NaAg2US4 (I-4m2) by r²SCAN -> volume 20.7 Å³/atom
NH$_{4}$AmHP$_{3}$O$_{10}$ (P$\bar{1}$, triclinic) by r²SCAN+rVV10 -> energy of formation -2.01 eV/atom